When aluminum on the silicon site (AlSi) (next to 6 Mo, 3 Si and 1 Ti) in monoclinic Ti$_{2}$Mo$_{4}$Si$_{5}$ (C2/c) (1-in-20 replacement) is calculated with hybrid DFT (HSE06), the substitution energy is 0.34 eV.
When Mg substituting for Al (site 1 of 3) in GaAl3Sb4 (Cc) (1 in 12) is calculated with DFT (LDA), the substitution energy is 0.46 eV.
When magnesium on the zirconium site (MgZr) in tetragonal BaZrO$_{3}$ (I4/mcm) (1-in-8 replacement) is calculated with DFT (PBEsol), the substitution energy is 7.39 eV.
When tin on the germanium site (SnGe) in hexagonal Hf$_{3}$Ti$_{2}$Ge$_{3}$ (P6$_{3}$/mcm) (1-in-12 replacement) is calculated with DFT (PBEsol), the substitution energy is 1.10 eV.
When a substitutional P impurity at the S site in monoclinic Pb3 S1 Se1 Te1 (C2/m) (1 in 6) is calculated with DFT (r2SCAN), the substitution energy is 1.91 eV.
When titanium on the niobium site (TiNb) (site 1 of 2) in monoclinic Nb$_{3}$Ni$_{5}$Sb$_{5}$ (C2) (1-in-6 replacement) is calculated with DFT (PBEsol) (remark: doubtful: it relaxed to a cell whose proportions differ from the given one's by over 8%), the substitution energy is -0.46 eV.
When cadmium on the gallium site (CdGa) (site 3 of 4) in monoclinic CaNi$_{4}$Ga$_{8}$ (C2/m) (1-in-16 replacement) is calculated with DFT (LDA) (remark: doubtful: it includes the strain energy of another functional's geometry), the substitution energy is 0.76 eV.
When phosphorus on the sulfur site (PS) in tetragonal TiS$_{2}$ (I4$_{1}$/amd) (1-in-32 replacement) is calculated with AM05 (remark: doubtful: it includes the strain energy of another functional's geometry), the substitution energy is 2.20 eV.
When strontium on the barium site (SrBa) in tetragonal BaPt$_{4}$Si$_{4}$ (I4/m) (1-in-4 replacement) is calculated with PET-MAD-S 1.6 (machine-learned potential), the substitution energy is 0.02 eV.
We ran DFT (PBEsol) on lead on the magnesium site (PbMg) (next to 4 Hf and 8 In) in monoclinic Mg$_{3}$HfIn$_{4}$ (C2/m) (1-in-12 replacement) and found that its substitution energy is 0.58 eV.
When Rh substituting for Pt in PtN2 (Pa-3) (1 in 16) is calculated with hybrid DFT (HSE06) (remark: doubtful: it includes the strain energy of another functional's geometry), the substitution energy is 0.15 eV.
When sulfur on the bromine site (SBr) in monoclinic H$_{6}$AlO$_{4}$Br (C2/c) (1-in-4 replacement) is calculated with r2SCAN+D3(BJ), the substitution energy is 2.88 eV.